Calculated properties

BEEF-vdW gives Sc2Hf3N4 (P-3m1) a density of states within about 0.2 eV of the Fermi level of 0.305 states/eV per atom.
HISS predicts that SnFeH (Pmma) has a density of states within about 0.2 eV of the Fermi level of 0.197 states/eV per atom, a spin polarisation near the Fermi level of 2.32 % and a largest spin moment on one atom of 2.144 μB.
MS0 gives Ru5Au (P4/mmm) (with the lattice vectors of Pt5Au) a density of states within about 0.2 eV of the Fermi level of 1.155 states/eV per atom.
DFT-r2SCAN gives Mg3ZnSeS2Te (C2) a computed band gap of 1.98 eV.
SOGGA11-X gives BiNS2Cl6 (Immm) a computed band gap of 3.32 eV.
DFT-PBEsol gives MnFePtNi (Pmmm) (biaxially strained by +0.75% in the (001) plane) a computed band gap of 0.00 eV.
DFT-r2SCAN gives Fe4NiAl2 (R-3m) (at p = 2 GPa) a computed band gap of 0.00 eV.
DFT-PBEsol predicts that CoRu2Cu (P4/mmm) (remark: doubtful) has a net moment of 0.16 μB per atom.